First-principles data

According to DFT (PBEsol), RhAsTe (Pca21) has a transverse speed of sound in a polycrystal of 3.037 km/s and an elastic Debye temperature of 373.3 K.
According to v2-sregTM, a Bi substitutional on Si (site 4 of 4) in Si7C5Ge2 (I-4m2) (7.14% Bi) has a density of states within about 0.4 eV of the Fermi level of 0.200 states/eV per atom.